First-principles data

WC predicts that NiPd₅Cd₂ in I4/mmm, tetragonal has a near-Fermi-level density of states (DOS, window half-width ≈ 0.2 eV) of 1.002 states/eV per atom, a DOS spin polarization near E_F of -32.52 % and a largest single-site spin moment (m_max) of 0.690 Bohr magnetons.

PET-OMat-S (machine-learned potential) predicts that In₈P₂As₄BiSb in I-42m, tetragonal has a modulus of rigidity (Hill average) of 22.15 GPa, a polycrystalline Young's modulus (Hill) of 57.07 GPa, a C11 of 65.28 GPa, a C12 of 34.65 GPa, a C13 of 35.42 GPa and a C33 of 63.00 GPa.